Computed values

Crystal  Case  Method  Remark  Result
α-cristobalite SiO₂(101) slab bearing 4.9 single silanols (≡Si-OH) per square nanometer of surface  band of the Si-O stretch of O bonded to Hf and Si (mixed with the Hf-O stretch of O bonded to Hf and Si; one mode per cell) at the reacting site after the step Hf-O-H* + TiCl4 → Hf-O-TiCl3* + HCl (earlier: HfCl4 binds at O-H and loses Cl as HCl, then H2O replaces the grafted group's Cl with OH, releasing HCl (three times)), lateral cell size 1.6 nm²  DFT (PBEsol)  not checked against measurements; the product may have lower forms; rough, from few k-points  IR intensity per cell summed over both in-plane directions 180 km/mol
amorphous InGaZnO4 with 6.9 OH per nm²  band of the Ga-O stretch of OH bonded to Ga and W (mixed with the antisymmetric W-F stretch of F bonded to W; Ga-F stretch of F bonded to Ga and W; one mode per cell) at the reacting site before the step O-WF5* + H2O → O-WF4(OH)* + HF (earlier: WF6 binds at O-H and loses F as HF), 1.2 nm² cell  r²SCAN+rVV10  not checked against measurements; one small patch, and a learned potential made the glass  IR intensity per cell with the field normal to the surface 3.8 km/mol
bare Ru(0001)  band of the torsion of CH3 bonded to three Ru (2 modes per cell) at the reacting site before the step AlMe2* → AlMe* + Me* (earlier: AlMe3 monomer dissociates at its bond to Me), 1.0 nm² cell  DFT (PBEsol)  not checked against measurements; one Me had left the Al atom beforehand, which the equation doesn't show; other bonds also changed, which the equation doesn't show  IR intensity per cell with the field normal to the surface 0.0 km/mol
otherwise H-passivated (110) surface of Si  band of the bend of SiH bonded to three Si (4 modes per cell) at the reacting site after the step SiH2Cl2(g) → SiH2Cl* + Cl* (at two bonded surface atoms (bare Si and bare Ge)), lateral cell size 1.3 nm²  DFT (PBEsol)  not checked against measurements; the product may have lower forms  IR intensity per cell with the field normal to the surface 1.0 km/mol